Calculated properties

the gas-phase protolysis Ta(CH3)3Cl2 + HBr → Ta(CH3)3BrCl + HCl; ωB97M-V//ωB97X-D3(BJ) (remark: this method missed its lab check on transition metals' reaction enthalpies); molar reaction enthalpy ΔrH at T = 298 K: 5.2 kJ mol⁻¹; ΔG of reaction at 100 °C and 1 bar: 3.4 kJ mol⁻¹; ΔG of reaction at 200 °C and 1 bar: 3.0 kJ mol⁻¹; ΔG of reaction at 300 °C and 1 bar: 2.6 kJ mol⁻¹; ΔG of reaction at 400 °C and 1 bar: 2.2 kJ mol⁻¹
the gas-phase reaction CH2CNCCH → CH2CN + CHC; RPBE//PBE0-D3(BJ) (remark: not checked against measurements); enthalpy change for the reaction at 298 K: 353.4 kJ mol⁻¹